Experiment gives GeO2 (P3221) a formation enthalpy of -551 kJ/mol (hexagonal, 298 K). alpha-quartz GeO2 (space group P3221) was studied in WC (remark: doubtful: it includes the strain energy of another functional's geometry), where its formation energy equals -1.60 eV/atom.
Within PET-OMAD-S (machine-learned potential), ScTaNb2Re2 (space group Imm2) is found to have a formation energy of -0.08 eV/atom.
Within TPSS, In2Ga2AlAs5 (space group Cm) (remark: doubtful: it includes the strain energy of another functional's geometry) is found to have a formation energy of -0.30 eV/atom.
Experiment gives ZnTiO3 (R-3) a formation enthalpy of -309.1 kcal/mol (298 K). ilmenite-type ZnTiO₃ (space group R-3) was studied in PBE (remark: doubtful: it includes the strain energy of another functional's geometry), where its formation energy equals -2.37 eV/atom.